Simulation summary

| Formula | Symmetry | Case | Method | Remark | Result | experiment |
|---|---|---|---|---|---|---|
| CuAl | P4/nmm | - | PBEsol | doubtful | average Fermi velocity 9.087 10⁵ m/s | - |
| wurtzite magnesium selenide | P63mc | - | WC | - | calculated lowest direct band-gap energy E_dir 2.485 eV | MgSe (zincblende, F-43m): band gap = 4.0 eV |
| AgLi4F5 | I4/mmm | - | vdW-DF-cx | - | conduction-band effective mass 0.88 m_e | - |
| BiGaO3 | R-3 | - | SevenNet-0+D3(BJ) (machine-learned potential) | doubtful: it relaxed to a cell whose proportions differ from the given one's by over 8% | single-crystal elastic constant C44 49.35 GPa; isotropic Poisson ratio (VRH) 0.335; longitudinal acoustic velocity (polycrystalline average) 4.176 km s⁻¹; polycrystalline transverse sound velocity 2.079 km s⁻¹; ΘD (elastic) 292.4 K | - |
| wolframite-type scandium tantalate | - | - | r2SCAN | - | lowest q = 0 optical phonon frequency ν_opt (minus sign if imaginary) 115.6 cm⁻¹ | - |
| Na3SbSeS3 | R3m | -0.75% biaxial strain in the (0001) plane | r2SCAN | doubtful | strain along the (0001) plane normal 0.636 % | - |
| SnCs2BrClI4 | I4mm | - | MS2 | - | conduction-band effective mass 0.36 m_e | - |
| HgPbTe2 | R-3m | - | PBE | - | electronic density of states near the Fermi level (within about 0.2 eV) 0.354 states/eV per atom; average Fermi velocity 7.311 10⁵ m/s | - |
| AgCu2Zr | Fm-3m | - | PBEsol | without LO-TO splitting | highest optical phonon frequency at Γ 215 cm⁻¹ | - |
| Cd2HgZn3Te6 | P3m1 | P3m1 order with 20% unlike pairs | PBEsol | - | cell length a 4.432 Å; c-axis lattice parameter 21.96 Å; crystal density 6.165 g/cm³; average nearest-neighbor distance 2.699 Å | - |
| BST50 | Fm-3m | - | PBEsol | - | K0 183 GPa | - |
| Co2TaAs | I41/amd | - | PBE | - | largest on-site spin moment 1.360 μ_B | - |